First-principles data

We ran hybrid DFT (HSE06) on interstitial O in cubic Y2O3 [Ia-3] (net spin 0 μB at charge 0 and 1 μB at charge -1, in a metastable form at charge 0) (remark: a lower electronic state was found; one charge is never the lowest (negative U); one vibration describes it poorly; the host also self-traps holes; such barriers missed their lab check, and real ones can be far lower) and found that its classical capture barrier from the configuration-coordinate curves (hole capture at charge -1) is 0.09 eV. When the perovskite modification of GdScO3 (monodomain P21/c phase under (111) epitaxial strain of -2%, referred to pseudocubic axes a ≤ b ≤ c, fixed-strain response at 0 K) is calculated with r²SCAN+rVV10 with PBEsol's Born charges and ε∞ (remark: not checked against measurements), the mean static permittivity is 24.0, the static permittivity normal to the film is 24.7, the static permittivity along a is 25.6, the static permittivity along b is 23.2 and the static permittivity along c is 23.2. When a Si dangling bond (backed by three C) with N in place of the Si near the interface of SiO2 on the polar faces of 4H-SiC (model 2) (d = 0.8 Å into 4H-SiC, interface 1: SiO2/Si-face 4H-SiC(0001)) is calculated with hybrid DFT (HSE06) (remark: one site in one model), the net spin moment (charge state -1) is 1 μB, the length of the N atom's shortest bond, to C (charge state -1) is 1.496 Å, the intrinsic atomic orbital (IAO) charge of the N atom (charge state -1) is -0.32 e and the largest Hirshfeld spin of one atom, on N (charge state -1) is 0.55 μB. We ran hybrid DFT (HSE06) on a substitutional Ba impurity at the Hf site adjacent to the O vacancy (Ba_Hf–V_O) in monoclinic hafnia (3-fold Hf-coordinated O site, mean distance 2.08 Å, total magnetic moment 1 μB for q = +1 and 0 μB for q = 0) (remark: one charge is never the lowest (negative U); from an extrapolated curve; such barriers missed their lab check, and real ones can be far lower) and found that its classical capture barrier from the configuration-coordinate curves (electron capture at charge +1) is 1.88 eV. We ran DD-PBE0 on HSE06 geometries on Ga on a lattice site adjacent to N on a lattice site (Ga_Ge–N_Ge) in Ge (germanium) (at the measured lattice, charge -1, spin 1/2, about C3v symmetry, nucleus: Ge with 1 N at 2.08 Å and 3 Ge at 2.50 Å, with the most spin, mean of 3 alike) (remark: the cell is far too small for this state; sensitive to the k-mesh; the isotropic part lacks core polarization) and found that its isotropic ⁷³Ge hyperfine coupling a is -56.5 MHz and its axial ⁷³Ge hyperfine coupling b (A∥ = a + 2b) is -1.84 MHz. When an O atom (of a hydroxyl; neighbours Zn at 1.97 Å (which has 4 O), Zn at 2.13 Å (5 O), In at 2.41 Å (6 O); H at 0.972 Å; 0.97 Å from the defect) at interstitial H (charge -1; as a hydroxyl; nearest metals Zn at 2.5 Å, Zn at 2.5 Å, In at 2.7 Å, In at 2.9 Å and Zn at 3.0 Å) in amorphous In-Zn oxide (In:Zn = 1:2) is calculated with HSE06 on r²SCAN geometries (remark: such values missed their lab check; a learned potential made the glass; it may ionize in a larger cell; metals trap two of the electrons, and in HSE06 such forms are almost never as stable as charge +1; includes a lasting rearrangement of the glass), the quadrupole coupling C_Q of ¹⁷O is -6.05 MHz and the field-gradient asymmetry η is 0.46. We ran optB88-vdW//rev-vdW-DF2 on CH3C(O)2CHC(CH3)O* → CH3C(CH)O* + CH3C(O)O* on Pt(111) (remark: not checked against measurements) and found that its reaction energy (each species adsorbed separately) is -1.45 eV. We ran hybrid DFT (HSE06) on a near-interface V_O–H defect in the a-Al2O3/β-Ga2O3(-201) stack (distance from interface 1 into the amorphous Al2O3: 3.1 Å) (remark: one site in one model; one charge is only metastable; the passivant doesn't stay bonded at the defect; includes a wider rearrangement of the stack; its depth differs with its charge; this method missed its lab check) and found that its transition level above valence band of β-Ga2O3 (+3/+2) is 5.02 eV.